Simulation summary

zircon (ZrSiO$_{4}$), Sr incorporated on the Zr sublattice by DD-RSH-CAM (remark: a charge may not be stable) -> emission width at 300 K (electron capture at charge -1) 0.85 eV